- thortveitite-type scandium pyrogermanate in C2/m: r2SCAN meta-GGA B_0 155 GPa